Simulation summary

crystal  symmetry  method  plasma frequency [eV]  rms Fermi velocity ⟨v_F²⟩^(1/2) [×10⁵ m/s]  λ × ρ0 [×10⁻¹⁶ Ω m²]  lowest plasma frequency ωp [eV]  largest intraband plasma frequency [eV]  resistivity–mean free path product along the best axis [×10⁻¹⁶ Ω m²]
Ba4InBi4  P42/nmc  r2SCAN+rVV10  1.77  3.13  51.0  1.70  1.80  49.0
Ba2CaAg2  P4/mbm  r2SCAN  2.44  3.65  31.5  2.34  2.49  30.4
MgNi₁₂Ga₃  P4/mmm, no. 123  r2SCAN  3.59  3.31  14.4  2.87  3.90  12.1
Ba2AgGe3  Fmmm  r2SCAN  1.05  2.65  133  0.79  1.41  82.2